Σ17(410) grain boundary in Mo, second form, with S for its roomy atom and S for its tight atom; PET-MAD (a learned potential); segregation energy per defect -2.37 eV; excess volume 0.953 Å
Sb-doped a-Zr0.50Si0.50/Si contact (sample 2, dopant on Si site 1 in plane 4, with 4 Si neighbors); r²SCAN (VASP, relaxed); segregation energy from the bulk -0.539 eV; shift of the electron barrier -0.282 eV; volume added by the dopant 1.19 Å³
substitutional Ga on Si site 10 (5 Pt neighbors) in the amorphous Pt0.50Si0.50 contact film on Si (sample 3); a tunnelling model on r²SCAN (VASP, relaxed); log10 of the contact resistivity in Ω cm² -9.24
the insertion of CHI into H3C-SiH3; ωB97M-V (PySCF, def2-TZVPD, spin orbit: True); insertion barrier 8.70 kJ/mol; reaction energy -368.34 kJ/mol; singlet-triplet gap of the attacker 13.95 kJ/mol